{"compound": "CuAu-ordered AlGaAs₂", "method": "SCAN", "computed smallest direct gap [eV]": 1.199}
{"compound": "GeSiCSn", "space_group": "P3m1, no. 156", "system": "(0001) in-plane biaxial strain of +0.8%", "method": "PET-MAD-S 1.6 (machine-learned potential)", "energy relative to the unstrained cell [meV/atom]": 1.593, "mean in-plane stress, positive in tension [GPa]": 1.719}